DFT results

Q: What does DFT-r2SCAN give for monoclinic ordered ScHf0.5Ti0.5P2 (space group P2/m)?
A: The permittivity at 633 nm (ε1) is 4.8 and the permittivity at 633 nm (ε2) is 11.